First-principles data

Crystal	Space group	Case	Functional	Remark	Result
Mg2AgF5	Cmcm	-	LC-ωPBE	-	theoretical maximum gap around the Fermi energy 10.09 eV; theoretical HOMO-LUMO gap 10.09 eV
Ag3Sn	-	thin (0001)-oriented layer, about 7 Å thick, with lead in place of the outermost tin	PBEsol	doubtful	electronic DOS in a window of about ±0.2 eV centered on the Fermi energy 0.425 states/eV per atom
HfTa2AlC4	P1	-	LDA	doubtful: it includes the strain energy of another functional's geometry	heat of formation -0.55 eV per atom
Ti7Co6(10-11) slab	R-3m	t_film = 12.5 Å	PBEsol	-	theoretical energy band gap 0.00 eV